Calculated properties

With transition-state theory on rev-vdW-DF2//r²SCAN+rVV10 (no better than guessing on published processes), we obtain for the initial uptake of WCl5 after the inhibitor bis(dimethylamino)dimethylsilane (100 Pa; a layer with a one-molecule gap in each cell wherever it stays) on clean W(110) surface versus an a-SiO₂ surface with 4.1 OH groups per nm² (precursor partial pressure 10 Pa) (remark: this method missed its lab check on sticking probabilities; first steps on ideal surfaces, not a film's selectivity; one patch of a glass that a learned potential made; the slab has a lower form; this approach missed its lab check on selectivity; uptake on W(110) may be too high) a log10 of the uptake rate on W(110) over that on SiO2 (250 °C) of 7.0.